{"compound": "bare Ir(111)", "system": "surface Ir atom (bonded to 9 Ir, and to Cl and W of the adsorbate; 0.1 Å above the adsorbate-free surface's top heavy atom) beside reacted WOCl4 (split into Cl3OW (on Ir) and Cl (on Ir)), coverage 0.98 per nm²", "method": "PBEsol ΔSCF on r²SCAN+rVV10 geometries", "remark": "its lab check passed, but had no case like this; other products may be lower", "Ir 4f7/2 binding energy (referenced to the Fermi level, calibrated to one measured line) [eV]": 60.54, "Ir 4f7/2 core-level shift with respect to the substrate line [eV]": -0.27}